Calculated properties

HgZnTe2 [P1, No. 1], V_Te[0] (site 1 of 6), relative to the pure elements, supercell of 24 atoms
functional: DFT (PBEsol)
formation energy: 1.73 eV